| Crystal | Space group | System | Functional | Remark | Result |
|---|---|---|---|---|---|
| 4H-SiC | - | tungsten on the silicon site, 4H polytype, quasi-cubic (k) Si site, charge +1, 1 unpaired electron, no free-carrier scattering, 1e20 defects/cm³, averaged over directions | PBEsol (partly with r²SCAN force constants) + T-matrix and Boltzmann transport | the same calculation in r2SCAN missed its lab check on dopants that give free carriers; the defect's scattering is probably a little low; leaves out scattering by the defect's spin or reorientation; rough, as its electronic state depends on the k-points; the force constants are rough; sensitive to a small gap between the defect's levels | relative decrease in lattice thermal conductivity κL at 300 K 78 %; added lattice thermal resistivity Δ(1/κL) at 300 K 8.6 m K/kW |
| In-Ga-Zn oxide (amorphous, 1:2:1 metal atomic ratio) | - | O atom (bonded to 1 In and 2 Ga at 1.82 to 2.10 Å) (the 3rd highest in coupling of 3 such), defect-free, quenched sample 5 | HSE06 on r²SCAN geometries | such values missed their lab check; a learned potential made the glass | nuclear quadrupole coupling constant C_Q of ¹⁷O 4.09 MHz |
| CH3CH2OH adsorbed on a (110) molybdenum surface already carrying 2.3 ethylcyclopentadienyl ligands per square nanometer | - | 1.75 nm² cell | RPBE//rev-vdW-DF2 | the same calculation in rev-vdW-DF2 missed its lab check on clean surfaces; the clean surface's cell may differ in width; it binds differently on the clean surface | weakening of adsorption relative to the clean surface (positive if weaker) 0.53 eV |
| hydroxylated monoclinic HfO2(-111), with 2.3 terminal OH, 2.3 bridging OH and 2.3 H2O per nm² | - | C atom (in C4H10AlO; bonded to 3 H and Al) of the adsorbed product of the step O-H* + AlMe2(OiPr) → O-AlMe(OiPr)* + CH4, coverage 0.76 per nm² | HSE06 ΔSCF on r²SCAN+rVV10 geometries | not checked against measurements; the product may have lower forms | C 1s core-electron binding energy shift (ΔCEBE) relative to C attached to 3 H and Al in an isolated (CH3)2AlOCH(CH3)2 molecule -0.93 eV |
| hydroxylated α-cristobalite SiO2(101) (single silanols, 4.9 OH/nm²) | - | band of the O-H stretch of weakly hydrogen-bonded OH bonded to Si (the highest in wavenumber of 3 such; one mode per cell) at the reacting site after the step O-H* + HfCp2Cl2 → O-Hf(C5H5)2Cl* + HCl, 1.6 nm² cell | rev-vdW-DF2 | not checked against measurements; the product may have lower forms | IIR per cell (E ⊥ surface) 65 km/mol |
| an adlayer of acac on Al-terminated Ni2Al3(10-11) | - | 1.21 nm² cell, acac: acetylacetonate | rev-vdW-DF2 | not checked against measurements; the surface itself rearranges; a forced packing, past saturation | Ē_f per adsorbate (θ = 5.0 nm⁻², zero of energy: CH4(g), H2O(g), H2(g)) 4.30 eV |
| θ-Al2O3 | C2/m | vacancy on the aluminum sublattice neighboring a hydrogen interstitial defect, charge 0, spin 1, on the Al site with 4 O at a mean 1.77 Å, about C1 symmetry, nucleus: Al with 6 O at 1.85 to 2.02 Å, 1.9 Å from the atom with the most spin, mean of 2 alike | PBEsol on HSE06 geometries | the isotropic part lacks core polarization | ²⁷Al isotropic hyperfine coupling constant -11.8 MHz; ²⁷Al dipolar hyperfine coupling b (A∥ = a_iso + 2b) 0.50 MHz |
| bare amorphous InGaZnO4 | - | reaction TiCl4 → TiCl3* + Cl* (dissociative adsorption), 1.16 nm² cell | r²SCAN+rVV10 | one patch of a glass that a learned potential made; charges from the smooth valence density | effective Bader charge at the TS geometry of the Ga atom taking part in the reaction 1.86 e; effective Bader charge at the TS geometry of the O atom taking part in the reaction -1.20 e; effective Bader charge at the TS geometry of the Ti atom taking part in the reaction 2.17 e; effective Bader charge at the TS geometry of the Cl atom taking part in the reaction -0.63 e |